Computed values

crystal	functional	remark	thermochemical threshold energy at 0 K [eV]
gas-phase DI channel e⁻ + SnFCl → 2e⁻ + SnF⁺ + Cl	PBE0-D3(BJ)//ωB97X-D3(BJ)	not checked against measurements	11.31
gas-phase DI channel e⁻ + TaH₂Cl₃ → 2e⁻ + TaH₂Cl₂⁺ + Cl	B2GP-PLYP-D3(BJ)//ωB97X-D3(BJ)	not checked against measurements	11.88
gas-phase ion-pair formation e⁻ + TeCl(NMe2) → Te(NMe2)⁺ + Cl⁻ + e⁻	r²SCAN-D4//ωB97X-D3(BJ)	not checked against measurements	6.61
gas-phase electron-impact dissociative ionization MoO₂I + e⁻ → I⁺ + MoO₂ + 2e⁻	r²SCAN-D4//ωB97X-D3(BJ)	not checked against measurements; includes a large, rough spin-orbit shift	13.65
gas-phase ion-pair formation e⁻ + ZnMe(O2CH) → ZnMe⁺ + O2CH⁻ + e⁻	B2GP-PLYP-D3(BJ)//ωB97X-D3(BJ)	not checked against measurements	8.37
the gas-phase dissociative electron attachment e⁻ + SnCl3(NSi2H6) → SnCl3⁻ + NSi2H6	r²SCAN-D4//ωB97X-D3(BJ)	not checked against measurements	-0.99
dissociative electron capture by gaseous LaCl₃(NH₃) to form the LaCl₃⁻ anion and neutral NH₃	B2GP-PLYP-D3(BJ)//ωB97X-D3(BJ)	not checked against measurements	-0.18
gas-phase dissociative electron attachment e⁻ + MgCp(SMe) → Mg(SMe) + Cp⁻	ωB97M-V//ωB97X-D3(BJ)	not checked against measurements	1.83